DFT results

amorphous InGaZnO₄ (a-InGaZnO₄), O atom (bonded to 3 In and 1 Zn; 3.67 Å from the defect) at an O vacancy (charge +2; the missing O was bonded to 3 In and 1 Zn; nearest metals In at 2.2 Å, Zn at 2.3 Å, In at 2.4 Å, In at 2.6 Å and Ga at 3.1 Å)
functional: r2SCAN
remark: not checked against measurements; a learned potential made the glass; without the cell's charged background, about 0.2 eV higher per unit of positive charge; with the core hole its sign may differ
O 1s binding energy shift in the initial-state approximation, relative to the O mean in the pristine film: 0.40 eV
initial-state ΔBE(O 1s) vs. the same atom without the defect: 0.47 eV